First-principles data

- AlBiMgS4 (space group P4/nnc): DD-r2SCANH with spin-orbit coupling difference between the lowest direct and fundamental band gaps (E_dir − Eg) in DD-r2SCANH 0.14 eV
- Ga2Se2Te2Zn (space group C2): DD-r2SCANH with spin-orbit coupling difference between the lowest direct and fundamental band gaps (E_dir − Eg) in DD-r2SCANH 0.18 eV
- Al2N4SiZn (space group P-42m): DD-r2SCANH with spin-orbit coupling difference between the lowest direct and fundamental band gaps (E_dir − Eg) in DD-r2SCANH 0.00 eV
- Al2HfMgN4 (space group Pc): DD-r2SCANH with spin-orbit coupling difference between the lowest direct and fundamental band gaps (E_dir − Eg) in DD-r2SCANH 0.48 eV
- Rb2CdSiTe4 (space group C2): DD-r2SCANH with spin-orbit coupling difference between the lowest direct and fundamental band gaps (E_dir − Eg) in DD-r2SCANH 0.37 eV
- K2Se2Te (space group Cmc2_1): DD-r2SCANH with spin-orbit coupling difference between the lowest direct and fundamental band gaps (E_dir − Eg) in DD-r2SCANH 0.15 eV
- F6HgSn (space group P-1): DD-r2SCANH with spin-orbit coupling difference between the lowest direct and fundamental band gaps (E_dir − Eg) in DD-r2SCANH 0.18 eV
- K2Mg3Te4 (space group Pm): DD-r2SCANH with spin-orbit coupling difference between the lowest direct and fundamental band gaps (E_dir − Eg) in DD-r2SCANH 0.00 eV